Task: estimate the r2SCAN ΔSCF on r2SCAN+rVV10 geometries result for a Zr atom (in Cl3Zr; bonded to 3 Cl, and to 2 O of the surface) of reacted ZrCl4 (split into Cl3HOZr (with OH from the slab, on O) and Cl (on Ge)) on OH/H-terminated Ge(100)-(2×1) (one of each per dimer, all OH on the same side of the dimer row) (at a coverage of 0.78/nm²) (remark: not checked against measurements; other products may be lower; less sure for a transition metal in a compound).
Answer: Zr 3d5/2 initial-state shift vs. Zr bound to 4 Cl in ZrCl$_{4}$(g) -1.11 eV

Task: estimate the r2SCAN ΔSCF on r2SCAN+rVV10 geometries result for a Zr atom (bonded to 4 Cl, and to 2 F of the surface) of intact adsorbed ZrCl4 on Si(100)-(2×1) with the dangling bond of every dimer atom saturated by one F (at a coverage of 0.85/nm²) (remark: not checked against measurements; at best metastable, as a reacted form is lower; less sure for a transition metal in a compound).
Answer: Zr 3d5/2 initial-state shift vs. Zr bound to 4 Cl in ZrCl$_{4}$(g) 0.44 eV